Crystal & Space group & Case & Functional & Atomic volume [A^3/atom] \\
\hline
Cu2AsBr & P3m1 & -1.5% uniaxial strain along [11-20] & DFT (PBEsol) & 19.8 \\
monoclinic Mg2SnGeN4 & Pc & +0.75% biaxial strain in the (100) plane & DFT (PBE) & 13.3 \\